First-principles data

formula & space group & method & separation of the two highest valence bands in the VBM spin channel [eV] \\
\hline
WMnZnO₆ & P4₂nm & r2SCAN+U & 0.15 \\
MnSrTl₂Cl₆ & R-3 & r2SCAN+U+rVV10 & 0.00 \\
PbMnPa2O8 & Cmmm & r2SCAN & 0.14 \\
NaOsTeO6 & P312 & r2SCAN & 0.15 \\
AuAgF₅ & C2/c & r2SCAN+rVV10 & 0.00 \\
Pu₂Ba₅O₁₂ & P-1 & r2SCAN & 0.01 \\
Mo₂LaCaO₆ & Pm & r2SCAN+U & 0.00 \\
Cr₂PO₄I & P2₁/c & r2SCAN+U & 0.00 \\